Computed values

## Rb₂WCl₆ (I4/mmm)
time-dependent LDA results
TDDFT principal electron energy-loss peak position: 23.0 eV

## Ca₂PdPt₂ (Immm)
GGA-PBEsol results
bulk resistivity at room temperature: 16.6 μΩ-cm

## Ca₂N (P6₃/mmc)
r2SCAN+rVV10 results
net magnetization: 0.00 μ_B/atom

## Hf₃B₂C₂ (R3̄m)
r²SCAN results
ΔHf: -1.04 eV per atom

## LiGaS₂ (Pna2₁)
r²SCAN results
highest zone-centre vibrational wavenumber excluding the longitudinal-optical (LO) shift: 401 cm⁻¹
position of the strongest Raman peak between 120 and 400 cm⁻¹: 278 cm⁻¹
scattering efficiency S of the strongest band at Raman shifts from 120 to 400 cm⁻¹: 399.7 10⁻⁹ per cm and steradian
Raman efficiency summed over all non-longitudinal modes between 120 and 400 cm⁻¹: 727.6 10⁻⁹ per cm and steradian
Raman area ratio A_peak/A_total (strongest peak within 120–400 cm⁻¹ over full spectrum): 53 %

## Sr4Ti5P2O9 (P4/mbm), wavelength: 555, thickness: 200
r2SCAN, for the best-conducting or the mean polarisation results
remark: above a zero of ε1 at 1.61 eV that is too damped to count
energy of the lowest-lying plasmon mode for the most conducting or the mean polarization: 13.31 eV

## RbNa₂H₂F (I4̄m2)
r2SCAN+rVV10 results
V/N: 17.5 Å³/atom

## Nb₂TcB₂ (P4/mbm)
GGA-PBEsol results
logarithmic average phonon frequency ω_log: 28.8 meV
defect-free London length λL: 55 nm
coherence length ξ of the defect-free superconductor: 185 nm
Fermi-surface variation of the superconducting energy gap Δ: 19 %
λ × mean-squared phonon energy: 670 meV²

## Pr3Ga5O12 (Pmc21)
HSE results
remark: 4f levels left out
calculated smallest direct band-gap energy Eg,dir: 3.92 eV
bandgap calculated with spin–orbit coupling (SOC): 3.85 eV

## Sr4Ni4Ge (P3m1)
r²SCAN results
remark: the magnetic order is undecided
net magnetization: 0.07 μ_B/atom

## Nb6PdAu (Pm-3)
LDA results
calculated band gap: 0.00 eV

## KRhO₂ (R3̄m)
G₀W₀@r2SCAN results
minimum over k of Ec(k) − Ev(k) in r2SCAN-based G0W0: 3.22 eV
minimum direct gap minus fundamental gap from G0W0 on top of r2SCAN: 0.23 eV

## Mg2Ti3CoBi3 (P63/mcm)
r2SCAN+rVV10 results
ΔHf: -0.08 eV per atom

## K₂Bi₂Ta₂WO₁₂ (Aea2)
r²SCAN results
ΔHf: -2.39 eV per atom

## double perovskite Ba₂YSbO₆
r2SCAN+rVV10 results
net magnetization: 0.00 μ_B/atom

## SrCaIBr3 (P21)
r2SCAN+rVV10 results
ΔHf: -2.23 eV per atom